Simulation summary

crystal	space group	system	theory	result
LiInIr4O8	F-43m, #216	+2% equibiaxial strain in (001), other strain components zero	PET-MAD-S 1.6 (machine-learned potential)	energy relative to the unstrained cell 9.215 meV/atom; mean in-plane stress, positive in tension 5.935 GPa
La2ScAlO6	P4/mmm, #123	under an applied pressure of 2.5 GPa	r2SCAN	volume 12 Å³/atom